First-principles data

DFT (r2SCAN) gives Ge on the Ga site in a sheet of ordered In<sub>0.5</sub>Ga<sub>0.5</sub>Te (dopant: Ge, 11.1%) (remark: doubtful) a work function φ of 4.49 eV.